DFT results

* Cu$_4$BeS$_5$ (R3m): PBEsol average DOS within approximately ±0.2 eV of the Fermi level 0.625 states/eV per atom
* Ga$_3$InCo$_4$La$_2$ (P$\bar{4}$m2): PBEsol average DOS within approximately ±0.2 eV of the Fermi level 0.643 states/eV per atom
* MoNb$_2$SiGe$_5$ (C2): PBEsol average DOS within approximately ±0.2 eV of the Fermi level 0.379 states/eV per atom, Hill-averaged shear modulus G$_H$ 125.1 GPa, Young's modulus (Voigt–Reuss–Hill average) 301.4 GPa, Poisson's ratio (Voigt–Reuss–Hill average) 0.204, longitudinal sound speed in the polycrystalline material 6.435 km s⁻¹, polycrystalline transverse sound velocity 3.923 km s⁻¹
* SrP (P63/mmc), started as wurtzite: PBEsol average DOS within approximately ±0.2 eV of the Fermi level 1.634 states/eV per atom, average band velocity magnitude at E$_F$ 1.870 10⁵ m/s, total energy with respect to the C2/m structure 435.6 meV per atom
* Cu$_3$AgCo (R3m), biaxial ε$_∥$ = -2%, (0001) plane: BEEF-vdW average DOS within approximately ±0.2 eV of the Fermi level 0.534 states/eV per atom, spin polarisation of the electronic states near the Fermi level -45.15 %, maximum atom-resolved spin moment 1.712 μ_B, strain energy 9.618 meV per atom, ⟨σ$_∥$⟩ (tension positive) -5.915 GPa
* Sn$_2$VS$_4$Se$_2$ (P$\bar{3}$m1): TM average DOS within approximately ±0.2 eV of the Fermi level 0.412 states/eV per atom, spin polarisation of the electronic states near the Fermi level 87.09 %, maximum atom-resolved spin moment 1.349 μ_B
* ZrTiTa2N4 (Pmm2), -2% biaxial strain in the (001) plane: PBEsol average DOS within approximately ±0.2 eV of the Fermi level 0.358 states/eV per atom, strain energy 18.43 meV per atom, ⟨σ$_∥$⟩ (tension positive) -14.35 GPa
* In$_5$Mn$_4$Fe (P4/mmm): PBEsol average DOS within approximately ±0.2 eV of the Fermi level 0.770 states/eV per atom, spin polarisation of the electronic states near the Fermi level -33.87 %, maximum atom-resolved spin moment 2.873 μ_B
* Ir$_2$Ti (Cmcm): PBEsol average DOS within approximately ±0.2 eV of the Fermi level 1.024 states/eV per atom
* Mo$_2$Lu$_2$C$_3$ (C2/m), biaxial ε$_∥$ = -1.5%, (001) plane: WC average DOS within approximately ±0.2 eV of the Fermi level 0.301 states/eV per atom
* ZnZr$_6$Sb$_2$ (P$\bar{6}$2m), P = 3 GPa: PBEsol average DOS within approximately ±0.2 eV of the Fermi level 0.632 states/eV per atom
* CuNa$_5$N$_2$ (I4/mmm), P = 2 GPa: r2SCAN average DOS within approximately ±0.2 eV of the Fermi level 0.347 states/eV per atom
* MnBa$_2$SO$_6$ (P4/mmm): r2SCAN (remark: not the ground state) average DOS within approximately ±0.2 eV of the Fermi level 0.110 states/eV per atom, spin polarisation of the electronic states near the Fermi level 31.12 %, maximum atom-resolved spin moment 3.499 μ_B
* GeSiC$_3$ (Imm2), P = 7.5 GPa: r2SCAN average DOS within approximately ±0.2 eV of the Fermi level 0.064 states/eV per atom
* Al$_3$Co$_4$Nb (I4/mmm), biaxial ε$_∥$ = -1%, (001) plane: PBEsol average DOS within approximately ±0.2 eV of the Fermi level 0.445 states/eV per atom, spin polarisation of the electronic states near the Fermi level 31.86 %, maximum atom-resolved spin moment 0.550 μ_B, strain energy 2.554 meV per atom, ⟨σ$_∥$⟩ (tension positive) -2.910 GPa
* Pd$_3$Se$_4$ (C2/m), ε_[100] = -1%, uniaxial: HSE06 average DOS within approximately ±0.2 eV of the Fermi level 0.343 states/eV per atom